Computed values

HSE06 ΔSCF on r2SCAN+rVV10 geometries run on hydroxylated wurtzite ZnO(0001), with 5.6 bridging OH per nm², Cl atom (bonded to 2 F, and to O of the surface) of intact adsorbed ClF3, coverage 0.92 per nm² (remark: not checked against measurements; the slab has an unscreened polarization field; partly dissociated, with a bond stretched by over 18%; at best metastable, as a reacted form is lower; a bond of the surface opens; less sure, as electrons probably drifted into a level that the hole pulls down) finished: EB(Cl 2p3/2) − EB(Cl 2p3/2 of Cl bonded to 3 F in gas-phase ClF3) = -5.88 eV
LAK on r2SCAN geometries run on GaAs (F-43m) with Hf replacing 3.12% of the Ga atoms (6.9×10²⁰ cm⁻³), periodic dopants in charge state q = 0, undoped lattice parameters from r2SCAN, w/o SOC (remark: not checked against measurements; one dopant per cell can't show mixed charge states) finished: number of free carriers each dopant contributes to the host bands = 0.00
HSE06 on r2SCAN geometries run on a-GaZnO (Ga:Zn = 5:1), O atom (bonded to 4 Ga; 2.74 Å from the defect) at an O vacancy with one H 3.9 Å away (charge +1; as H on metal; the missing O was bonded to 3 Ga; the metals nearest to the vacant site are Ga at 1.8 Å, Ga at 2.1 Å, Ga at 2.4 Å, Ga at 2.9 Å and Ga at 3.2 Å) (remark: such values missed their lab check; a learned potential made the glass) finished: ¹⁷O quadrupole coupling C_Q (eQV_zz/h) = -2.61 MHz
HSE06//r2SCAN+rVV10 run on (10-10)-oriented β-Si3N4 with HBr adsorbed on its bare surface to an areal density of 3.0 nm⁻², removal of one surface atom as NH3(g), periodic surface cell, 1.32 nm² in area (remark: not checked against measurements; a rebuilt layer, which a real surface needn't reach; an upper bound) finished: E_removal (easiest site found, any ligands from the surface) = 9.88 eV
r2SCAN-D4//ωB97X-D3(BJ) run on the gas-phase ligand exchange Mo(CH2CHCH2)4 + Si2H6 → MoH(CH2CHCH2)3 + CH2CHCH2SiH2SiH3 (remark: not checked against measurements; part of the path wasn't followed, so the barrier may be higher) finished: enthalpy of activation at 298 K (singlet pathway, from separated reactants) = 124.2 kJ/mol
hybrid DFT (HSE06) run on oxygen vacancy in amorphous In–Zn–O (In:Zn = 1:2), O site with 2 In + 2 Zn neighbours, averaged over 9 sites (remark: a learned potential made the glass; not checked against measurements) finished: minimum activation energy for a single vacancy jump, charge state +2 = 0.50 eV
RPBE run on diffusion of the pair of substitutional Sn and a vacancy on Si sites along the coincidence interface of tetragonal MoSi2(110) with Ti-terminated TiN(111), matched at 4:9 surface cells, rotated by 0.1°, TiN strained by 0.9% and 0.6% (remark: the same calculation in r2SCAN missed its lab check; an idealized interface) finished: barrier height for diffusive migration along [-111] = 2.47 eV, migration barrier in the plane, perpendicular to [-111] = 2.47 eV, lowest-direction migration energy relative to bulk = 1.66 eV
DD-PBE0 on HSE06 geometries run on alpha-Al2O3, La_Al-La_Al pair, charge -1, spin 1/2, about C1 symmetry, nucleus: Al with 6 O at 1.80 to 2.06 Å, 3.39 Å from the atom with the most spin finished: ²⁷Al nuclear quadrupole coupling constant (NQCC) = -11.7 MHz, net unpaired spin inside the atomic Voronoi polyhedron = 0.006 electrons
ωB97M-V//ωB97X-D3(BJ) run on gaseous Co(NH2)(iPr-amd), name: amido(N,N'-diisopropylacetamidinato)cobalt (remark: not checked against measurements; a ground state's spin is unsure) finished: adiabatic IP = 7.17 eV
DFT (r2SCAN) run on amorphous In-Ga oxide (In:Ga = 2:1), O atom (bonded to 1 In and 2 Ga; 1.82 Å from the defect) at interstitial H (charge +1; as a hydroxyl; nearest metals Ga at 2.4 Å, In at 2.6 Å, Ga at 2.8 Å, Ga at 2.9 Å and In at 3.0 Å) (remark: such values missed their lab check; a learned potential made the glass) finished: ¹⁷O quadrupole coupling C_Q (eQV_zz/h) = 5.04 MHz, electric-field-gradient (EFG) asymmetry η = 0.81
ωB97X-D3(BJ) run on product complex of the gas-phase abstraction Ir(acac)3 + OH → Ir(CH3C(O)CHC(CH2)O)(acac)2 + H2O, doublet; acac: acetylacetonate finished: scissile C–H bond distance = 4.55 angstrom, Mayer bond order (MBO) of the C–H bond cleaved during the reaction = 0.00, O–H separation for the bond created by the reaction = 0.97 angstrom, MBO of the O–H bond that forms in the reaction = 0.98
LAK on r2SCAN geometries run on a-GaZnO (Ga:Zn = 1:1), O atom (bonded to 2 Ga at 1.82 to 1.83 Å), sample 8, generated by quenching, no defect introduced (remark: such values missed their lab check; a learned potential made the glass; the sign means little, as η is near 1) finished: ¹⁷O quadrupole coupling C_Q (eQV_zz/h) = -4.57 MHz
r2SCAN+rVV10 run on Pca2₁ ZrO2 with 3.12% Zn on cation sites, compensated by vacancies on 1.56% of O sites, (001) epitaxial film, -2% biaxial strain, alloy modeled by one Zr31ZnO63 SQS finished: average polar anion displacement relative to the fluorite structure = 0.292 angstrom
RPBE//r2SCAN+rVV10 run on clean InP(110) slab, etch step *InF + F2(g) → *InF-F + F (on 1 P), where F is shared with In (F2 splitting its F-F bond; once the site has reacted with 1 F2), periodic surface cell, 1.47 nm² in area (remark: not checked against measurements; a barrierless path may exist; a higher saddle may lie on the way; a lower path may exist; the saddle covers only a later part of the step) finished: reaction barrier with respect to the path's starting point = 0.19 eV, energy of the TS referenced to the separated reactants = -5.16 eV
r2SCAN+rVV10 run on a rearranged form of fluorinated monoclinic HfO2(-111), with F, after adsorbing 4.6 HF per nm², 1.31 nm² cell (remark: a rebuilt layer, which a real surface needn't reach) finished: pre-modification mean Bader charge of surface Hf that becomes bonded to 1 added F = 2.79 e, mean Bader charge of surface Hf bonded to 1 added F, after modification = 2.83 e, bond distance before modification, averaged over the intact back bonds to the F and O neighbors of surface Hf that goes on to bind 1 added F = 2.171 angstrom, modified-surface average length of uncleaved back bonds to fluorine and oxygen, for surface hafnium bound to 1 of the introduced fluorine atoms = 2.182 angstrom
harmonic transition-state theory on rev-vdW-DF2 run on surface reaction Al(N(CH3)2)2(ads) → Al(N(CH3)2)(ads) + N(CH3)2(ads) on RuAl(110) with Al/Ru termination (remark: this method missed its lab check on barriers) finished: 200 °C forward rate constant, log10(k/s⁻¹) = 8.0, 300 °C forward rate constant, log10(k/s⁻¹) = 9.1, 400 °C forward rate constant, log10(k/s⁻¹) = 9.9, log10 of the reverse rate constant in s⁻¹ at 300 °C, per site at unit coverages = 9.8
optB88-vdW//rev-vdW-DF2 run on SiCl4 adsorbed on Ru/Si-terminated CsCl-type RuSi(110) precovered with 12.3 F per nm², 0.97 nm² cell (remark: the same calculation in rev-vdW-DF2 missed its lab check on clean surfaces; the surface itself rearranges; the layer rearranges into a lower form than its reference; an adsorbed state may be short-lived; the layer has a lower arrangement that the search missed; may include a further rebuilding of the surface) finished: adsorption energy ΔE_ads (exothermic negative) = -0.50 eV, shift in adsorption energy vs. the clean surface (positive if weaker) = 0.00 eV
rev-vdW-DF2 run on bromine transfer from adsorbed SiBrN(CH3)2 to the Si-terminated HfSi(210) surface (b < c < a setting) to form adsorbed SiN(CH3)2 finished: stretched Si-Br bond length in the TS geometry (bond breaking) = 2.89 angstrom, ν_imag of the transition state (magnitude, slab frozen) = 62 1/cm, net adsorbate charge at the transition state from Bader analysis = -0.76 e, zero-point energy correction to the forward activation energy = -0.01 eV
HSE06-D3(BJ)//r2SCAN+rVV10 run on SnF4(001) slab, reaction SnBr3* + F* → Sn vacancy + SnFBr3(g) at a top Sn atom (originally bonded to 6 F), periodic surface cell, 1.65 nm² in area (remark: not checked against measurements; a state may be metastable) finished: desorption energy (E_des) of the etch product = 2.17 eV
DFT (r2SCAN) run on Ni2Si (space group Pnma), interstitial Ga diffusion, b is the shortest and c the longest lattice vector (remark: not checked against measurements; a lower path may be missing) finished: energy barrier for migration parallel to [010] = 1.23 eV, activation energy for migration in three dimensions = 1.50 eV, highest saddle-point energy along the Ga diffusion path relative to bulk Ga = 4.90 eV, interstitial migration energy Em along a path that never takes a substitutional site = 0.58 eV
optB88-vdW//rev-vdW-DF2 run on elementary step CH3N* → CH2N* + H* at the Si/Ti-terminated (0001) surface of Ti5Si3 (remark: not checked against measurements; the program warned about an electronic state) finished: reaction energy for separately adsorbed reactants and products = -0.64 eV
rev-vdW-DF2 run on MoOCl3 on the (110) surface of molybdenum precovered with 10.7 NH species per nm², slab area 1.12 × 10⁻¹⁴ cm² per cell (remark: this method missed its lab check on clean surfaces; the layer rearranges into a higher form than its reference, and a lower one may exist; it may split as it lands) finished: adsorption energy ΔE_ads (exothermic negative) = -2.87 eV
HISS run on monoclinic ZrO2 (space group P21/c), Pt_Zr, spin-polarized, total moment 1 μB at charge state -3 and 0 μB at charge state -4, not the lowest-energy structure but a metastable one at charge state -3 (remark: it has rearranged away from the named sites; one charge is never the lowest (negative U); this method missed its lab check) finished: transition level (3-/4-) above Ev = 4.39 eV, transition level (3-/4-) below Ec = 1.74 eV
harmonic transition-state theory on r2SCAN+rVV10//rev-vdW-DF2 run on the reaction Al(CH3)3* → Al(CH3)2* + CH3* on Al/Ir-terminated IrAl(110) precovered with 9.8 F per nm², 1.02 nm² cell (remark: the same calculation in rev-vdW-DF2 missed its lab check on clean surfaces' barriers; the layer has a lower arrangement that the search missed; the surface itself rearranges; the layer rearranges into a higher form than its reference, and a lower one may exist; the search may have missed a lower arrangement of the layer; may include a further rebuilding of the surface; an earlier saddle may be higher) finished: log10(reaction probability per collision from the gas) at 300 °C, site blocking by the layer ignored = 0.0